## zinc-blende AlP, Ag interstitial defect (Ag_i)
DD-RSH-CAM results
shortest Ag–P separation, defect charge +1: 2.46 Å